Calculated properties

Calculations on C on N's site in Cs2Pd(N3)4 [P21/c] (site 4e at 0.29 0.63 0.39) with r2SCAN with HSE06 band edges (remark: further charges may be stable) yield a unpaired electrons (charge 0) of 1 and a unpaired electrons (charge -1) of 0.00.
With r2SCAN with HSE06 band edges, we obtain for an O-site vacancy (VO) in SrSnO$_3$ (strontium tin oxide) [Cmcm] (Wyckoff position 4c at (0, 0.93, 0.25)) a unpaired electrons (charge +2) of 0.00, a unpaired electrons (charge +1) of 1 and a unpaired electrons (charge 0) of 0.00.
With r2SCAN with HSE06 band edges, we obtain for an O-site vacancy (VO) in scheelite-type IKO$_4$ (remark: further charges may be stable) a unpaired electrons (charge +1) of 1 and a unpaired electrons (charge 0) of 0.00.
Calculations on a Se-site vacancy (VSe) in Ba$_2$P$_2$Se$_6$ [P2$_1$/c] (reduced coordinates (0.33, 0.52, 0.26), position 4e) with r2SCAN+rVV10 with HSE06 band edges yield a unpaired electrons (charge +2) of 0.00, a unpaired electrons (charge +1) of 1 and a unpaired electrons (charge 0) of 0.00.
With r2SCAN+rVV10 with HSE06 band edges, we obtain for F incorporated on the O sublattice (FO) in ilmenite O$_3$SnTi a unpaired electrons (charge +1) of 0.00 and a unpaired electrons (charge 0) of 1.
With r2SCAN with HSE06 band edges, we obtain for Cl incorporated on the O sublattice (ClO) in O$_8$SiZr$_3$ [I-42m] (atomic position 8i: 0.2, 0.2, 0.42) (remark: further charges may be stable) a unpaired electrons (charge +1) of 0.00 and a unpaired electrons (charge 0) of 1.
Calculations on B incorporated on the Ge sublattice (BGe) in Ba$_2$Ge (barium germanide) [Pnma] with r2SCAN with HSE06 band edges (remark: further charges may be stable) yield a unpaired electrons (charge +2) of 1.
Calculations on a Mg-site vacancy (VMg) in MgNa$_4$O$_6$Te [C2] with r2SCAN with HSE06 band edges yield a unpaired electrons (charge -1) of 1 and a unpaired electrons (charge -2) of 0.00.